{"compound": "gaseous HfBr(NMe2)3⁻", "system": "doublet, anion of: bromotris(dimethylamido)hafnium", "method": "ωB97X-D3(BJ)", "remark": "the ion is at best metastable", "largest ∠N–Hf–N [deg]": 131}